At the WC level, SiZrN2 (P4/mmm) shows a DOS within ~0.2 eV of EF of 0.417 states/eV per atom and an average electron speed at the Fermi level of 7.345 10⁵ m/s.